DFT results

- ordered In0.5Ga1.5Sn (#63): DFT (r2SCAN) In-site Vzz 4.61 ×10²¹ V/m², asymmetry parameter η of the In EFG tensor 0.18, abs(CQ) for In 86.1 MHz, highest NQR transition frequency for In 14.3 MHz, Sn-site Vzz 3.25 ×10²¹ V/m², asymmetry parameter η of the Sn EFG tensor 0.32
- V3TeI4Cl3 (Cm): r2SCAN+U+rVV10 Te-site Vzz -20.0 ×10²¹ V/m², asymmetry parameter η of the Te EFG tensor 0.54
- SrNi4In (F-43m): DFT (r2SCAN) Sr-site Vzz 0.00 ×10²¹ V/m², Ni-site Vzz -1.38 ×10²¹ V/m², asymmetry parameter η of the Ni EFG tensor 0.00, abs(CQ) for Ni 5.42 MHz, highest NQR transition frequency for Ni 2.71 MHz, In-site Vzz 0.00 ×10²¹ V/m²
- C11H18Cl2N4OPdS (P-1): r2SCAN+rVV10 O-site Vzz 16.6 ×10²¹ V/m², asymmetry parameter η of the O EFG tensor 0.22, abs(CQ) for O 10.2 MHz, highest NQR transition frequency for O 3.04 MHz, S-site Vzz -19.5 ×10²¹ V/m², asymmetry parameter η of the S EFG tensor 0.31
- V2Mn intermetallic (#63): DFT (r2SCAN) Mn-site Vzz 1.20 ×10²¹ V/m², asymmetry parameter η of the Mn EFG tensor 0.31, abs(CQ) for Mn 9.57 MHz, highest NQR transition frequency for Mn 2.82 MHz
- TlMoO2(PO4) (#70): DFT (r2SCAN) P-site Vzz 2.71 ×10²¹ V/m², asymmetry parameter η of the P EFG tensor 0.83
- FrPO2N2H4 (#96): DFT (r2SCAN) Fr-site Vzz -4.33 ×10²¹ V/m², asymmetry parameter η of the Fr EFG tensor 0.70, P-site Vzz -4.09 ×10²¹ V/m², asymmetry parameter η of the P EFG tensor 0.78, O-site Vzz 7.55 ×10²¹ V/m², asymmetry parameter η of the O EFG tensor 0.19
- Ta2Ru3Ga (Cmmm): DFT (r2SCAN) Ta-site Vzz -6.07 ×10²¹ V/m², asymmetry parameter η of the Ta EFG tensor 0.37, abs(CQ) for Ta 466 MHz, highest NQR transition frequency for Ta 98.4 MHz, Ga-site Vzz 3.03 ×10²¹ V/m², asymmetry parameter η of the Ga EFG tensor 0.31
- PtP2O6 (#53): DFT (r2SCAN) P-site Vzz -6.00 ×10²¹ V/m², asymmetry parameter η of the P EFG tensor 0.87
- C12H20Si2 (C2221): r2SCAN+rVV10 Si-site Vzz 2.15 ×10²¹ V/m², asymmetry parameter η of the Si EFG tensor 0.22
- CsAg5F8 (C2/m): DFT (r2SCAN) Cs-site Vzz -7.89 ×10²¹ V/m², asymmetry parameter η of the Cs EFG tensor 0.28, abs(CQ) for Cs 0.654 MHz, highest NQR transition frequency for Cs 0.139 MHz
- Li4Rh2TlIn intermetallic (#115): DFT (r2SCAN) Rh-site Vzz 0.11 ×10²¹ V/m², asymmetry parameter η of the Rh EFG tensor 0.78, In-site Vzz 0.14 ×10²¹ V/m², asymmetry parameter η of the In EFG tensor 0.00, abs(CQ) for In 2.57 MHz, highest NQR transition frequency for In 0.429 MHz
- CsNa2Au3Sb2 (cesium sodium gold antimonide) (#166): r2SCAN+rVV10 Cs-site Vzz -2.22 ×10²¹ V/m², asymmetry parameter η of the Cs EFG tensor 0.00, abs(CQ) for Cs 0.184 MHz, highest NQR transition frequency for Cs 0.039 MHz, Na-site Vzz 0.70 ×10²¹ V/m², asymmetry parameter η of the Na EFG tensor 0.00
- Lu3TlN (Pm-3m): DFT (r2SCAN) Lu-site Vzz -37.5 ×10²¹ V/m², asymmetry parameter η of the Lu EFG tensor 0.00, abs(CQ) for Lu 3162 MHz, highest NQR transition frequency for Lu 677 MHz, Tl-site Vzz 0.00 ×10²¹ V/m², N-site Vzz 0.00 ×10²¹ V/m²
- Ni2IrSb (nickel iridium antimonide) (#123): DFT (r2SCAN) Ni-site Vzz -3.93 ×10²¹ V/m², asymmetry parameter η of the Ni EFG tensor 0.69, abs(CQ) for Ni 15.4 MHz, highest NQR transition frequency for Ni 8.29 MHz, Sb-site Vzz 4.28 ×10²¹ V/m², asymmetry parameter η of the Sb EFG tensor 0.00
- YZnNpO6 (P-31c): DFT (r2SCAN) Np-site Vzz 6.91 ×10²¹ V/m², asymmetry parameter η of the Np EFG tensor 0.00, O-site Vzz -3.22 ×10²¹ V/m², asymmetry parameter η of the O EFG tensor 0.60, abs(CQ) for O 1.99 MHz, highest NQR transition frequency for O 0.562 MHz
- Mn2PtI8 (manganese platinum iodide) (#12): r2SCAN+U+rVV10 Mn-site Vzz 3.02 ×10²¹ V/m², asymmetry parameter η of the Mn EFG tensor 0.71, abs(CQ) for Mn 24.1 MHz, highest NQR transition frequency for Mn 6.69 MHz
- MnGa5 intermetallic (#140): DFT (r2SCAN) Mn-site Vzz -2.21 ×10²¹ V/m², asymmetry parameter η of the Mn EFG tensor 0.00, abs(CQ) for Mn 17.6 MHz, highest NQR transition frequency for Mn 5.29 MHz
- C15H5BBr6F2N2 (C2/c): r2SCAN+rVV10 B-site Vzz 0.06 ×10²¹ V/m², asymmetry parameter η of the B EFG tensor 0.84, abs(CQ) for B 0.059 MHz, highest NQR transition frequency for B 0.033 MHz, N-site Vzz 4.73 ×10²¹ V/m², asymmetry parameter η of the N EFG tensor 0.60
- Sc2MnNi9 intermetallic (#123): DFT (r2SCAN) Sc-site Vzz 0.01 ×10²¹ V/m², Mn-site Vzz -0.41 ×10²¹ V/m², asymmetry parameter η of the Mn EFG tensor 0.00, abs(CQ) for Mn 3.31 MHz, highest NQR transition frequency for Mn 0.992 MHz
- tetragonal Mn2B (I4/mcm): DFT (r2SCAN) Mn-site Vzz 2.29 ×10²¹ V/m², asymmetry parameter η of the Mn EFG tensor 0.56, abs(CQ) for Mn 18.2 MHz, highest NQR transition frequency for Mn 5.19 MHz, B-site Vzz 0.92 ×10²¹ V/m², asymmetry parameter η of the B EFG tensor 0.38
- YZn5 intermetallic (#191): DFT (r2SCAN) Y-site Vzz 2.09 ×10²¹ V/m², asymmetry parameter η of the Y EFG tensor 0.00
- KAgMoCl6 (potassium silver molybdenum chloride) (#163): r2SCAN+U+rVV10 K-site Vzz -0.40 ×10²¹ V/m², asymmetry parameter η of the K EFG tensor 0.00, abs(CQ) for K 0.585 MHz, highest NQR transition frequency for K 0.292 MHz, Ag-site Vzz 2.47 ×10²¹ V/m², asymmetry parameter η of the Ag EFG tensor 0.00
- La11Rh4Ag9 intermetallic (#65): DFT (r2SCAN) Rh-site Vzz 7.55 ×10²¹ V/m², asymmetry parameter η of the Rh EFG tensor 0.33